{"formula": "cobalt distannide", "sg": "I4/mcm, tetragonal", "xc": "OFR2", "formation enthalpy [eV/atom]": -0.02}
{"formula": "CaCoSi2 (calcium cobalt silicide)", "sg": "P21/m, monoclinic", "xc": "r2SCAN meta-GGA", "formation enthalpy [eV/atom]": -0.53}
{"formula": "K3Nd(PO4)2", "sg": "P21/m", "xc": "r²SCAN+rVV10", "formation enthalpy [eV/atom]": -2.86}
{"formula": "Y3SiTe2", "sg": "Immm, orthorhombic", "xc": "r²SCAN+rVV10", "formation enthalpy [eV/atom]": -1.44}
{"formula": "orthorhombic lead bismuth niobate", "xc": "r2SCAN meta-GGA", "formation enthalpy [eV/atom]": -2.16}
{"formula": "Mg-Au compound Mg3Au2", "sg": "I4/mmm, tetragonal", "xc": "r2SCAN meta-GGA", "formation enthalpy [eV/atom]": -0.52}
{"formula": "Hf6ON", "sg": "R-3", "xc": "r²SCAN+rVV10", "formation enthalpy [eV/atom]": -1.29}
{"formula": "Cd2SeS", "sg": "P3m1, trigonal", "xc": "HSE06+D3", "formation enthalpy [eV/atom]": -0.71}